First-principles data

DFT (r2SCAN) run on Al3C in R-3m, #166 finished: ΔH_f = 0.0 eV per atom
r2SCAN+rVV10 run on K3GeTe3 in C2/c, #15 finished: D_calc = 3.70 g cm⁻³, decomposition energy (negative if stable) = -48 meV atom⁻¹, cohesion energy = 3.00 eV per atom
DFT (r2SCAN) run on orthorhombic IrSi finished: bulk modulus B = 228 GPa
DFT (r2SCAN) run on CrAl3 in I4/mmm, (110) surface finished: surface energy per unit area = 1.6 J/m^2
hybrid DFT (HSE06) run on CdGa4As4S in R3m, #160 finished: computed band gap = 1.2 eV
HSE06+D3 run on Na2PdS2 in Cmc2_1, #36 finished: magnetization M = 0.0 Bohr magnetons per atom
the RPA on formation and cohesion (on r2SCAN's orbitals) run on BaCoF6 in R-3m, #166 (remark: from ferromagnetic hcp Co and F2 molecules) finished: compound formation energy from RPA total energies = -2.66 eV per atom
an optimally tuned hybrid (PBE-based) run on sulvanite-type Cu3VTe4 in P-43m, #215 finished: tuned short-range Fock exchange fraction α = 14.4 %, spread Ω of the Wannier function used in the optimal tuning = 3.26 Å²
DFT (r2SCAN) run on L10 TiGa in P4/mmm finished: magnetization M = 0.0 Bohr magnetons per atom
DFT (r2SCAN) run on TiCu2P in I41/amd, (116) surface finished: vacuum work function = 4.5 eV
DFT (r2SCAN) run on Ca3Ag4Al7 in Immm, #71 finished: computed band gap = 0.0 eV
hybrid DFT (HSE06) run on Zn5TeSe4 in I-4 finished: ΔH_f = -0.8 eV per atom
r2SCAN+D4 run on C15H14ON2 in P-1 finished: atomic volume = 9 Å³ per atom
G₀W₀@r2SCAN run on FeVSbO6 in P4_2nm, #102 finished: minimum spin-conserving direct band gap (r2SCAN+G0W0) = 1.66 eV, energy separation between spin-up and spin-down conduction band edges from one-shot GW on r2SCAN = 0.00 eV, G₀W₀(r²SCAN) bandgap = 1.66 eV, spin splitting ΔE_VBM (G₀W₀/r²SCAN) = 0.00 eV
DFT (r2SCAN) run on HfOsGe in P-62m, (20-21) surface finished: vacuum work function = 4.3 eV
diffusion Monte Carlo on cohesion (with LDA's fixed nodes, against r2SCAN) run on NaCaMgAlSi4O12 in C2 finished: DMC correction to E_coh = 0.01 eV per atom